Calculated properties

Calculations on TbMoO4Cl in C2/m with r2SCAN shifted to the HSE06 gap yield a refractive index at 589 nm for light polarized along b of 1.91, a real part of the refractive index for E ∥ c at 589 nm of 2.04 and a refractive index at 589 nm normal to the bc plane of 2.04.
Calculations on tetragonal PrNdO2Cl2 in P4mm with HSE06 hybrid DFT (remark: 4f levels left out) yield a theoretical energy band gap of 6.02 eV.
With r2SCAN meta-GGA, we obtain for orthorhombic intermetallic SrZn6 in Pnma an average Bader charge of Sr of 1.29 e and an average Bader charge of Zn of -0.22 e.
With r2SCAN+rVV10, we obtain for MgI2 in R-3m a formation energy from the elements of -1.22 eV per atom. In the lab, MgI2 (P-3m1) shows a formation enthalpy of -366.94 kJ/mol (298 K).
Calculations on trigonal CsCrSnCl6 (cesium chromium tin chloride) in P312 with r2SCAN+U+rVV10 yield an atomic volume of 33.5 Å^3/atom.
With r2SCAN meta-GGA, we obtain for monoclinic BIT a m_e* of 1.50 m₀.
With r2SCAN meta-GGA, we obtain for tetragonal intermetallic ScZrRuAg in P4mm a ρλ figure of merit along the worst transport axis of 11.0 ×10⁻¹⁶ Ω m².
Calculations on orthorhombic intermetallic SrLaRh2In4 in Amm2 with r2SCAN meta-GGA yield a real dielectric function ε_1(633 nm) of 1.6 and an ε″(633 nm) of 16.